First-principles data

crystal  space group  case  experiment  method  remark  result
Ge2SeTe  P2_1/m, monoclinic  -  -  rev-vdW-DF2  -  enthalpy of formation -0.1 eV per atom
InP  P4/nmm, tetragonal  freestanding sheet, thickness of 4 layers  -  LDA (VWN)  doubtful  N(EF) 0.249 states/eV per atom
SrAlSi  P-6m2  (11-20) surface, 8.5 Å film  -  r2SCAN+D4  doubtful: it includes the strain energy of another functional's geometry  surface energy per unit area 1.1 J/m^2
In2PSb  R3m, rhombohedral  neutral native antimony interstitial, vs. pure elements, 28 atoms/cell  -  LDA  doubtful: it includes the strain energy of another functional's geometry  E_form 2.1 eV
W4Ti(001) surface  C2/m, monoclinic  8.2 Å slab  -  PW91  -  workfunction 3.6 eV
Sn3GeO8  I-42m, tetragonal  -  -  PBE  -  mean atomic volume 11 Å³/atom
FeB-type TiSi  Pnma  -  formation enthalpy = -39.2 kcal/mol (orthorhombic)  PBE  -  enthalpy of formation -0.8 eV per atom
InAlN2  Cm, monoclinic  phosphorus on the nitrogen site (site 3 of 4), substituted fraction x = 1/16  Al0.5In0.5N (alloy, wurtzite, P63mc): optical gap = 2.56 eV (film, sputtered on sapphire, degenerate n-type 10^20-10^21 cm-3, Burstein-Moss shifted)  r2SCAN+D3(BJ)  -  theoretical max. energy gap near EF 0.510 eV; theoretical E_LUMO − E_HOMO 0.510 eV
PbSn3Se3S  P4/mmm, tetragonal  -  -  vdW-DF2  -  mean atomic volume 32 Å³/atom
t-ZrO2(100) surface  -  3.6 Å slab  -  LDA  -  VBM depth below vacuum 6.5 eV
Al5PAs4  R3m  (11-20) surface, 4.0 Å film  -  HSE06  -  theoretical direct band gap 2.868 eV
Ni2IrCoSi4  P2_1/m, monoclinic  -  -  PBE  -  mean atomic volume 13 Å³/atom
CoRh(11-20) surface  P-6m2, hexagonal  3.9 Å slab  -  PBEsol  -  magnetic moment per atom 1.4 μB per atom
Bi4S3Te3  Cm, monoclinic  freestanding sheet, thickness of 2 layers  -  PBE+D3(BJ)  doubtful  VBM depth below vacuum 4.7 eV
tausonite (TiSrO3)  -  vanadium on the titanium site, x_V = 12.5%  -  PBEsol  -  lattice constant a 3.886 angstrom; mean dopant–neighbour distance over the 6 closest atoms 1.908 angstrom; relative change in volume per atom -0.735 %
Au  -  neutral single vacancy, vs. pure elements, 27 atoms/cell  Au (Fm-3m): vacancy formation energy = 1 eV (average of experimental values)  MACE-MPA-0 (machine-learned potential)  -  E_form 0.5 eV
Pd2Si  Pnma, orthorhombic  neutral silicon vacancy, 24-atom host supercell, Pd-rich regime  -  PBEsol  -  E_form 0.1 eV
Al5Ni2(11-20) surface  R-3m, rhombohedral  4.2 Å slab  -  revPBE  doubtful: it includes the strain energy of another functional's geometry  surface energy per unit area 1.4 J/m^2
Al4GaInN6  P3m1, trigonal  carbon on the nitrogen site (site 4 of 6), substituted fraction x = 1/18  -  PBEsol  doubtful  total spin magnetic moment of the cell 0.119 μ_B; maximum atom-resolved spin moment 0.032 μ_B
Sr2Pb2Bi2AsCl3  Cm  -  -  PBE  doubtful: the gap is so narrow that the bands may be inverted  direction-averaged hole mass mh (harmonic mean) 0.824 m_e
Sc4YN5(100) surface  C2/m, monoclinic  9.4 Å slab  -  PET-OMat-S+D3(BJ) (machine-learned potential)  -  surface energy per unit area 3.3 J/m^2
Zn5Mg3O8  P3m1, trigonal  yttrium on the magnesium site (site 1 of 3), substituted fraction x = 1/9  -  PBEsol  -  substitution energy E_sub -0.6 eV
Rb2S3(100) surface  Cmc2_1, orthorhombic  14.7 Å slab  -  PBE+D3(BJ)  doubtful: it includes the strain energy of another functional's geometry  surface energy per unit area 0.4 J/m^2
trigonal IrTe2(10-10) surface  -  6.8 Å slab  -  PET-MAD-S 1.6 (machine-learned potential)  -  surface energy per unit area 0.7 J/m^2
Fe2CoNi  Pmmm  (110) surface, 4.0 Å film  -  PBEsol  -  workfunction 4.9 eV
CdS(10-10) surface  P6_3/mmc, hexagonal  9.9 Å slab  CdS (P63mc): electron affinity = 4.5 eV (n-type)  LDA  -  electron affinity (EA) 5.2 eV
ilmenite-type TaLiO3(0001) surface  R-3, rhombohedral  14.5 Å slab  -  PBE  -  VBM depth below vacuum 6.7 eV
SnGeSi2O8  Immm, orthorhombic  aluminum on the silicon site, x_Al = 25%  -  mBJ  -  theoretical max. energy gap near EF 4.124 eV; theoretical E_LUMO − E_HOMO 0.000 eV
Sb8SeSTe10  P-1  -  -  LDA  doubtful: it includes the strain energy of another functional's geometry  mixing energy relative to Sb4SeTe5 and Sb4STe5 in the C2/m structure 0.588 meV per atom
B1 GaN  -  neutral interstitial oxygen atom, 32-atom host supercell, Ga-rich regime  -  LDA  doubtful: it includes the strain energy of another functional's geometry  E_form -0.5 eV
SnTiHf4S12  P-1, triclinic  freestanding sheet, thickness 1 layer  -  HSE06  -  electron affinity (EA) 5.6 eV
rock-salt YSb  Fm-3m, cubic  tin on the antimony site, x_Sn = 6.25%  -  PBEsol  -  lattice constant a 6.119 angstrom; mean dopant–neighbour distance over the 6 closest atoms 3.057 angstrom; relative change in volume per atom 0.049 %